DFT-HSE06 predicts that a (100)-oriented surface of LaCoO3 (No. 62) (8.0 Å slab) has an ionization energy of 6.62 eV.

DFT-r2SCAN predicts that a (100)-oriented surface of Pb5STe4 (No. 12) (12.9 Å slab) has an ionization energy of 5.14 eV.

HISS predicts that a (100)-oriented surface of In4GaP2As3 (No. 5) (14.0 Å slab) has an ionization energy of 5.00 eV.

GAM predicts that the (100) surface of Cd2ZnTe3 (C2) (13.5 Å film) has an ionization energy of 5.18 eV.

DFT-PBEsol predicts that a (11-20)-oriented surface of MgCdSSe (No. 156) (10.4 Å slab) has an ionization energy of 6.17 eV.

DFT-PBEsol gives a (010)-oriented surface of Mg2CdTe3 (No. 9) (6.8 Å slab) an ionization energy of 5.64 eV.

HSEsol gives a (010)-oriented surface of Cu2CdGeSSe3 (No. 8) (16.0 Å slab) an ionization energy of 6.01 eV.

HISS predicts that a (001)-oriented surface of MgHgO2 (No. 15) (8.0 Å slab) has an ionization energy of 7.06 eV.